According to r2SCAN, PaMnCoSi2 (P4/nmm, #129) has a net spin moment of 0.6 μB/atom.
At the r2SCAN+rVV10 level, NaZnBi (F-43m) shows a net spin moment of 0.0 μB/atom.
At the r2SCAN level, Sr3BiO5 (P1, #1) shows a volume of 17 Å³/atom.
At the r2SCANh level, MnGaAlTe3Se (Pmn2_1, #31) shows a volume of 30 Å³/atom.
According to r2SCAN, Ca3SeF4(0001) surface (R-3m, #166) has a surface energy of 0.5 J/m^2.
At the r2SCAN level, Sc3O4 (Pnma, #62) shows a density ρ of 4.26 g cm⁻³, a formation energy with respect to competing phases of 59 meV per atom, a cohesion energy of 6.96 eV atom⁻¹ and a total DOS at the Fermi energy of 0.35 per eV per atom.
According to r2SCAN, HfCoSn (P-62m, #189) has a net spin moment of 0.0 μB/atom.
According to r2SCAN, Zr2Co2In (P4/mbm, #127) has a net spin moment of 0.0 μB/atom.